Calculated properties

Crystal  Space group  Theory  Remark  ΔEf [eV atom⁻¹]
Mg2NiCu intermetallic  #225  optPBE-vdW  -  -0.2
Ti3V2Al intermetallic  #65  r2SCAN+D3(BJ)  -  -0.1
Ti3CN2  #63  HSE06 hybrid DFT  doubtful: it includes the strain energy of another functional's geometry  -1.6
Ca3Mg2Al7  C2/m  GGA-PBEsol  -  -0.2
LuAu3  Pmmn  AM05  doubtful: it includes the strain energy of another functional's geometry  -0.7
Sr2Pd3Au3Ga2 intermetallic  #12  HSE06 hybrid DFT  doubtful: it includes the strain energy of another functional's geometry  -0.7
Au5Zn2Al2  C2/m  PET-OMat-S (machine-learned potential)  -  -0.3
strontium platinum copper silicide (SrPt2CuSi2)  #164  HSE06 hybrid DFT  doubtful: it includes the strain energy of another functional's geometry  -0.8
Na2Li2ZrS2O2  #12  MACE-MPA-0+D3(BJ) (machine-learned potential)  -  -1.9
lanthanum gallium germanide (La3Ga3Ge)  #44  GGA-PBEsol  -  -0.7
Sc2InGa2N5  C2/m  GGA-PBEsol  -  -0.8
CdAlSbSe  #160  r2SCAN+D4  -  -0.5
Mg2Zn3SSe4  #160  DFT-LDA  doubtful: it includes the strain energy of another functional's geometry  -0.9
calcium copper oxide (CaCu2O4)  #53  SCAN+rVV10  doubtful: it includes the strain energy of another functional's geometry  -1.5
Ti4MoIr5  P4/mmm  r2SCAN+SOC  doubtful: it includes the strain energy of another functional's geometry  -0.8
CuAgGeS3  #1  PET-OMAD-S (machine-learned potential)  -  -0.3